Simulation summary

At the r2SCAN+rVV10 with HSE06 band edges level, P-1 HfZrO4(110) [baddeleyite (110)] on R3c LiNbO3(11-20) shows an Ev(HfZrO4) - Ev(LiNbO3) of 0.60 eV and an Ec(HfZrO4) - Ec(LiNbO3) of 0.93 eV.

According to r2SCAN+rVV10 with HSE06 band edges, hexagonal Tc(10-11)/cubic ZnS(110) (remark: this method failed a lab check: a barrier's change between two metals on one substrate) has a barrier height ΦBn of 0.80 eV and a barrier height ΦBp of 2.61 eV.

According to r2SCAN+rVV10, P4/mmm TiAlN2(001) [rock salt (100)] on P-4m2 CdZnTe2(001) [zincblende (100)] has a minimum interfacial distance of 2.16 Å and an interface dipole barrier of -2.32 eV.

At the DFT (r2SCAN) level, the amorphous SiO0.44N1.04–GaP interface (remark: a learned potential made the glass; this method failed its lab check) shows a dielectric layer mass density of 2.609 g/cc and an ion-clamped dielectric constant of the insulator of 3.225.

According to r2SCAN with HSE06 band edges, α-Ga2O3(0001) contacted by TiCu2Al (remark: this method failed its lab check) has a barrier height ΦBn of 0.41 eV and a barrier height ΦBp of 4.21 eV.

At the r2SCAN with HSE06 band edges level, Hf5Ga3 on Ga2AsSb(001) (remark: this method failed its lab check) shows a barrier height ΦBn of 0.09 eV and a barrier height ΦBp of 0.32 eV.

According to r2SCAN+rVV10, cubic LaN(100) on a tetragonal LaOF(001) substrate has a work of interfacial separation of 0.66 J/m2, a minimum interfacial distance of 2.54 Å and an interface dipole barrier of -0.28 eV.

According to r2SCAN+rVV10, monoclinic Pt5Se4(001) on a W(110) (Im-3m) substrate has a work of interfacial separation of 2.79 J/m2, a minimum interfacial distance of 2.60 Å and a ΔΦ (Pt5Se4 relative to W) of 0.49 eV.

At the hybrid DFT (HSE06) level, CoSi2(110) contact to Si(110) with nitrogen substituted for silicon at the interface (sheet concentration of 1.59×10¹⁴ atoms/cm²) (remark: another sort of site lies lower; a lone dopant may differ; an idealized interface; the same calculation in r2SCAN failed its lab check) shows an n-type Schottky barrier height of 0.54 eV and a barrier height for hole injection from the contact of 0.61 eV.

According to r2SCAN+rVV10 with HSE06 band edges, tetragonal CdZnTe2(100) [zincblende (110)] deposited on cubic K2O(110) has an Ev(CdZnTe2) - Ev(K2O) of 1.03 eV and an Ec(CdZnTe2) - Ec(K2O) of -0.66 eV.

According to r2SCAN+rVV10, In(001)/1L-GeSe has a Wad (unrelaxed) of 0.492 J/m2, an interfacial separation d_int of 3.099 Å, a WF of the contact of 4.042 eV and a vacuum level (VL) shift due to the added sheet of 0.093 eV.

At the r2SCAN+rVV10 level, trigonal AgScSe2(10-12) on an orthorhombic Sr2Ge(010) substrate shows a work of interfacial separation of 1.39 J/m2, a minimum interfacial distance of 2.49 Å and an interface dipole barrier of 1.64 eV.

According to r2SCAN+rVV10, trigonal TiS2(0001) on a cubic TbNiSb(110) substrate has a work of interfacial separation of 1.31 J/m2, a minimum interfacial distance of 2.27 Å and an interface dipole barrier of 2.30 eV.

According to r2SCAN with HSE06 band edges, MgB2 on GaN(10-10) (remark: this method failed its lab check) has a barrier height ΦBn of 1.59 eV and a barrier height ΦBp of 1.57 eV.

At the r2SCAN with HSE06 band edges level, the interface between crystalline V and amorphous ZrO2, with 7 O/nm² at the interface (remark: a learned potential made the glass; doubtful) shows a barrier height ΦBp of 4.231 eV.

According to DFT (r2SCAN), Hf5Si3 on Ge(110) has a specific interface energy γi of 0.26 J/m2.